Compound  System  Theory  Remark  ⁷¹Ga quadrupole coupling constant (C_Q) [MHz]  Quadrupolar asymmetry
melt-quenched amorphous InGaZnO4 (quench rate 270 K/ps)  Ga atom (neighbours O at 1.80, 1.82 and 1.91 Å; H at 1.63 Å; nearest metal Zn at 3.13 Å; 1.63 Å from the defect) at an O vacancy holding two H (charge 0; as two H on metals; the missing O was bonded to 2 Ga and 1 Zn; nearest metals Zn at 1.8 Å, Ga at 2.0 Å, Ga at 2.2 Å, In at 3.6 Å and Zn at 3.7 Å)  DFT (r2SCAN)  such values missed their lab check; a learned potential made the glass; includes a lasting rearrangement of the glass  -14.3  0.89